Simulation summary

Formula & Symmetry & System & Theory & Remark & Result \\
\hline
alpha-cristobalite SiO₂ (101) surface carrying 4.9 × 10¹⁴ single silanols/cm² & - & band of the O-H stretch of OH bonded to Hf (the 2nd highest in wavenumber of 3 such; one mode per cell) at the reacting site before the step Hf-O-H* + Zr(NMe2)4 → Hf-O-Zr(NMe2)3* + HNMe2 (earlier: HfCl4 binds at O-H and loses Cl as HCl, then H2O replaces the grafted group's Cl with OH, releasing HCl (three times)), computational cell 1.6 nm² in area & r²SCAN+rVV10 & not checked against measurements & infrared intensity (per cell, field normal to the surface) 0.5 km/mol \\
perovskite (BaZrO₃)_8 cell with 1 O missing and Ca occupying 1 of the Zr positions & - & stress-free Pm cell, most stable ordering found, pseudocubic frame with a ≤ b ≤ c, single-domain state at 0 K, strain held fixed & DFT (LDA) & the same calculation in r2SCAN+rVV10 missed its lab check; the cell is polar, so this may be a frozen ferroelectric's response & mean static permittivity 39.0; static permittivity along a 42.6; static permittivity along b 37.9; static permittivity along c 36.6 \\
OH-functionalized amorphous InGaZnO₄ (6.9 groups/nm²) & - & reaction O-H* + GaMe3 → O-GaMe2* + CH4 (first ligand exchange), simulation box cross-sectional area: 1.16 nm2 & RPBE//r²SCAN+rVV10 & not checked against measurements; one patch of a glass that a learned potential made & adsorption energy before reaction (negative if bound) -0.23 eV; reaction energy (from the separated reactants to the separated products) -1.40 eV; reaction energy (from the separated reactants to the adsorbed products, before desorption) -1.24 eV; desorption energy of the gaseous product -0.15 eV \\
clean (110) surface of In₀.₅Ga₀.₅As & - & reacted SiH2Cl2 (split into ClH2Si (on As) and Cl (on Ga)), at a coverage of 0.69/nm² & r²SCAN on r²SCAN+rVV10 geometries & the alloy is an ordered stand-in; other products may be lower & shift of the vacuum level by the adsorbate (relative to the adsorbate-free surface) 0.14 eV \\
near-interface arsenic vacancy in the HfO₂/Ga-terminated GaAs(001) stack & - & GaAs side of interface 1 (upper cation-terminated (001) face, against HfO₂), 4.7 Å deep, coordinated by 4 Ga & DFT-HSE06 & one site in one model; one charge is only metastable; this method missed its lab check & vertical level above valence band of GaAs (charge +3 to +2) 0.43 eV; relaxation energy after the vertical transition (charge +3 to +2) 0.46 eV; vertical level above valence band of GaAs (charge +2 to +3) -0.60 eV; relaxation energy after the vertical transition (charge +2 to +3) 0.57 eV; mass-weighted displacement ΔQ between the charge states (+3/+2) 5.5 amu^½ Å \\
rutile GeO2 (P42/mnm) with H on 1.04% of the O sites (7.5×10²⁰ cm⁻³) & - & periodic array of neutral dopants, at the undoped r2SCAN lattice, no spin-orbit coupling & LAK on r²SCAN geometries & not checked against measurements & number of free electrons per dopant 1 \\
C & #227 & W_C defect, charge +1, spin 1/2, about D2d symmetry, nucleus: C with 4 C at 1.53 to 1.55 Å, 4.38 Å from the atom with the most spin, mean of 8 alike & DFT-HSE06 & - & isotropic ¹³C hyperfine coupling a 1.21 MHz; axial ¹³C hyperfine coupling b (A∥ = a + 2b) 0.23 MHz; net spin on the atom (in its Voronoi cell) 0.000 electrons \\
amorphous In-Ga-Zn oxide (In:Ga:Zn = 1:1:2) & - & random O atom, defect-free & r²SCAN with a full core hole & such values missed their lab check; a learned potential made the glass & onset of the O K-edge absorption (where the cross-section reaches 0.25 Mb, with 1 eV broadening, calibrated to ZnO's measured peak, mean over the 3 sites where it's bonded to 1 In and 2 Zn) 531.48 eV; onset of the O K-edge absorption (where the cross-section reaches 0.25 Mb, with 1 eV broadening, calibrated to ZnO's measured peak, mean over the 9 sites where it's bonded to 1 In and 3 Zn) 532.04 eV; onset of the O K-edge absorption (where the cross-section reaches 0.25 Mb, with 1 eV broadening, calibrated to ZnO's measured peak, mean over the 3 sites where it's bonded to 4 Zn) 532.23 eV; centroid of the O K-edge absorption (over 528 to 548 eV, with 1 eV broadening, calibrated to ZnO's measured peak, mean over 64 sites) 538.55 eV; centroid of the O K-edge absorption (over 528 to 548 eV, with 1 eV broadening, calibrated to ZnO's measured peak, lowest of 64 sites) 537.99 eV; centroid of the O K-edge absorption (over 528 to 548 eV, with 1 eV broadening, calibrated to ZnO's measured peak, highest of 64 sites) 539.18 eV \\